Simulation summary

SrMn2ScAsO3 (I4mm) by r2SCAN => modulus of rigidity (G) 57 GPa, tensile modulus 142 GPa
BaSn2As2 (P4_2mc) by r²SCAN+rVV10 => modulus of rigidity (G) 20 GPa, tensile modulus 51 GPa
NbS (Pnma) by r2SCAN => modulus of rigidity (G) 79 GPa, tensile modulus 196 GPa
TiWN2 (Imm2) by r2SCAN => modulus of rigidity (G) 266 GPa, tensile modulus 637 GPa
AlSiP (P3m1) by r2SCAN => modulus of rigidity (G) 56 GPa, tensile modulus 139 GPa
Li3MnO4 (Pmn2_1) by r²SCAN+U => modulus of rigidity (G) 35 GPa, tensile modulus 90 GPa
BeCN2 (R-3m) by r2SCAN => modulus of rigidity (G) 37 GPa, tensile modulus 102 GPa
VMo2O5 (Cc) by r²SCAN+U => modulus of rigidity (G) 71 GPa, tensile modulus 190 GPa
Zr2MnCoSi2 (P2_1/m) by r2SCAN => modulus of rigidity (G) 98 GPa, tensile modulus 239 GPa
MgVSiO4 (Imma) by r²SCAN+U => modulus of rigidity (G) 102 GPa, tensile modulus 258 GPa
Rh3Ge7 (Im-3m) by r2SCAN => modulus of rigidity (G) 69 GPa, tensile modulus 177 GPa
TmCuO3 (Pnma) by r²SCAN+U => modulus of rigidity (G) 90 GPa, tensile modulus 235 GPa
LiTiFeGa (F-43m) by r2SCAN => modulus of rigidity (G) 61 GPa, tensile modulus 150 GPa
TaCoRu2 (P4/mmm) by r2SCAN => modulus of rigidity (G) 102 GPa, tensile modulus 269 GPa
Ba6Ni3ScHfRuO18 (R3m) by r²SCAN+U => modulus of rigidity (G) 76 GPa, tensile modulus 194 GPa
Cs3FeI2Br3F (Pc) by r²SCAN+U => modulus of rigidity (G) 5 GPa, tensile modulus 12 GPa
Fe2PdSb6 (Pnnm) by r²SCAN+rVV10 => modulus of rigidity (G) 59 GPa, tensile modulus 144 GPa
Cu5Ti6Ta6O29(OH) (P1) by r2SCAN => modulus of rigidity (G) 34 GPa, tensile modulus 86 GPa
Co2FeOsO6 (R3) by r²SCAN+U => modulus of rigidity (G) 65 GPa, tensile modulus 175 GPa
In2TeSe (P-6m2) by r²SCAN+rVV10 => modulus of rigidity (G) 14 GPa, tensile modulus 36 GPa
RhVO4 (P4_3) by r2SCAN => modulus of rigidity (G) 62 GPa, tensile modulus 163 GPa
Li3CoFeS4 (Cm) by r2SCAN => modulus of rigidity (G) 18 GPa, tensile modulus 47 GPa
Mg3VO4 (I4_132) by r²SCAN+U => modulus of rigidity (G) 127 GPa, tensile modulus 306 GPa
RuIr11 (Cmmm) by r2SCAN => modulus of rigidity (G) 242 GPa, tensile modulus 599 GPa